DFT results

CaCoAuSi2 (I-4m2) | HSEsol | theoretical E<sub>gap</sub>: 0.00 eV
Li<sub>2</sub>Se<sub>2</sub>AsPS<sub>2</sub> (No. 6), (3+3) SL | DFT (PBEsol) | refractive index n (λ = 193 nm): 2.131 | extinction coefficient κ (λ = 193 nm): 1.963